Simulation summary

Calculations on rhombohedral As₂Ga₃In₂Sb₃ in R3m, No. 160 with PBEsol yield a lowest optical phonon at the zone centre (negative if imaginary) of 28.89 cm⁻¹. With LDA, we obtain for hexagonal AgAsSr in P6̄m2, No. 187 a density of states within about 0.4 eV of the Fermi level of 0.203 states/eV per atom. Calculations on rhombohedral Mg₂Pd₃Sn₂ in R3m, No. 160 with HSE06 yield a volume of 18.4 Å³ per atom. With AM05, we obtain for trigonal MgPb₂S₃ in P3m1, No. 156 a calculated band gap of 1.25 eV.